| Crystal | Symmetry | Functional | Result |
|---|---|---|---|
| In5GaN6 | P2/m | PBEsol | minimum optical phonon frequency ω_min at the Γ point (imaginary modes negative) -28.25 1/cm |
| ordered Sb₂Se₁.₅Te₁.₅ | No. 8 | HSE06+D3 | calculated minimum direct energy gap 0.345 eV |
| ordered Sr₀.₂₅Ca₀.₇₅Te | No. 65 | DD-RSH-CAM | calculated bandgap 2.8 eV |
| BaSrAlTaO6 | F-43m | r2SCAN | shear modulus (VRH average) 114.0 GPa; E_Hill 283.5 GPa; max. Γ phonon freq. (computed cell) 824.6 1/cm; Poisson's ratio (Voigt–Reuss–Hill average) 0.243; longitudinal wave speed cL in a polycrystal 6.852 km/s; vt (polycrystal) 3.991 km/s |